{"compound": "rhombohedral Ba2Cu2Zn15", "space_group": "No. 166", "method": "r2SCAN meta-GGA", "reflectance at 450 nm [%]": 70, "reflectance at 550 nm [%]": 71, "reflectance at 633 nm [%]": 68, "reflectance at 650 nm [%]": 68}
{"compound": "monoclinic HfTi4Ru", "space_group": "No. 12", "method": "r2SCAN meta-GGA", "reflectance at 450 nm [%]": 55, "reflectance at 550 nm [%]": 57, "reflectance at 633 nm [%]": 55, "reflectance at 650 nm [%]": 55}